Computed values

LDA predicts that tetragonal Y8Ru2CoNi (space group P422, #89) has a calculated band gap E_g of 0.00 eV.

MGGAC gives monoclinic Mo3S4SeTe (space group Cm, #8) a calculated band gap E_g of 1.00 eV.

HSE06 gives AgGaTe2 (space group I-42d) (+1.2% shear strain between [100] and [001]) a calculated band gap E_g of 1.19 eV. Measurements on unstrained AgGaTe2 (chalcopyrite, I-42d) find a band gap of 1.32 eV (direct).

HSE12 gives orthorhombic KAuSe (space group Pnma, #62) a calculated band gap E_g of 3.11 eV.

HSE06 predicts that cubic HfTi3CN3 (space group Pm-3m, #221) (same cell size and shape as HfZr3CN3) has a calculated band gap E_g of 0.00 eV.

HSE06 gives monoclinic In3AsS3 (space group Cm, #8) (+4.5% uniaxial deformation along [001]) a calculated band gap E_g of 0.85 eV.

HSEsol+SOC predicts that trigonal Sn3SSe2Te3 (space group P3m1, #156) has a calculated band gap E_g of 0.00 eV.

PBEsol0 gives LiRhTe2 (space group R-3m) a calculated band gap E_g of 1.02 eV.

vdW-DF gives rhombohedral TiO3 (space group R-3c, #167) (same cell size and shape as IrO3) a calculated band gap E_g of 0.00 eV.

evGW0@r2SCAN predicts that monoclinic Ba5SrSSe3Te2 (space group Cm, #8) has a calculated band gap E_g of 3.02 eV.

WC predicts that trigonal HfNi2P2 (space group P-3m1, #164) has a calculated band gap E_g of 0.00 eV.

GW (G0W0@HSE06) gives monoclinic CaZn2PCl3 (space group Pm, #6) (same cell size and shape as CaZn2PBr3) a calculated band gap E_g of 4.12 eV.

B3LYP gives rhombohedral SrMgTe2 (space group R-3m, #166) a calculated band gap E_g of 2.89 eV.

LDA gives triclinic AgBi3S6 (space group P-1, #2) a calculated band gap E_g of 0.00 eV.

HSE12s+SOC predicts that hexagonal BaLiSi (space group P63/mmc, #194) (remark: doubtful: it relaxed to a cell whose proportions differ from the given one's by over 8%) has a calculated band gap E_g of 0.00 eV.

PBEsol predicts that tetragonal PtCuAl6 (space group P4/mmm, #123) has a calculated band gap E_g of 0.00 eV.